PET-OMAD-S (machine-learned potential) run on NbTi2Ge6 (0 0 1) surface (space group C222, orthorhombic), 20.2 Å slab finished: surface energy σ = 1.6 J/m2
vdW-DF3-opt1 run on Zr2Ti2C3 (space group C2/m), (010) surface, 8.1 Å film (remark: doubtful: it includes the strain energy of another functional's geometry) finished: surface energy σ = 3.2 J/m2